Calculated properties

Crystal & Space group & Case & Theory & Remark & Result \\
\hline
Ag$_{5}$CuSn$_{2}$ & Pm & +3.38% shear strain between [001] and [010] & PBE+D3(BJ) & - & density of states N(E) averaged over approximately E$_{F}$ ± 0.2 eV 0.257 states/eV per atom \\
TaNbS$_{5}$ & P2/m & - & MACE-MPA-0 (machine-learned potential) & without LO-TO splitting & highest optical phonon frequency at Γ 396 cm^-1 \\
B1 germanium carbide & - & - & r2SCAN+D3(BJ) & - & density of states N(E) averaged over approximately E$_{F}$ ± 0.2 eV 0.387 states/eV per atom; ⟨v$_{F}$⟩ 7.127 10⁵ m/s \\
ordered In$_{0.25}$Al$_{0.75}$N & Pm & - & GGA-PBE & - & CBM effective mass 0.24 m0 \\